Simulation summary

Calculations on TiSnSe4 (space group P-3m1) with LDA yield a DOS near EF (about ±0.4 eV) of 0.284 states/eV per atom.